DFT results

crystal, symmetry, case, functional, remark, surface energy [J/m²]
Ag2ZnSiO4, Pc, (100) slab, r²SCAN, may be polar, 0.8
NaPt2Ga4, Pnma, (101) slab, r²SCAN, -, 0.8
MnFe4Ga, P3m1, (10-11) slab, r²SCAN, -, 2.1
Ti3NbIn2N2, P3m1, (10-10) surface, r²SCAN, -, 1.5
MnRh16Pt7, Cm, (001) surface, r²SCAN, -, 2.4
B2 YPd, -, (221) slab, r²SCAN, -, 1.2
Ta3Rh, Pm-3n, (111) slab, r²SCAN, -, 2.9
hexagonal Laves phase HoOs2, -, (10-11) slab, r²SCAN, -, 2.4
TaCo2B2, C2/m, (311) slab, r²SCAN, -, 2.8
Ca2Zn5Si, Amm2, (001) surface, r²SCAN, -, 0.9
Cu3In3O8, P21/c, (100) slab, r²SCAN, may be polar, 1.2
tantalum digermanide, Pnma, (001) slab, r²SCAN, -, 1.2
Ga6Se7, P21/m, (102) slab, r²SCAN+rVV10, -, 0.3
Sr2Pt3In4, P-62m, (10-11) slab, r²SCAN, -, 0.9
Zr5CuSb3, P63/mcm, (10-10) slab, r²SCAN, -, 1.2
PtO2, P63mc, (10-12) surface, r²SCAN+rVV10, may be polar, 2.0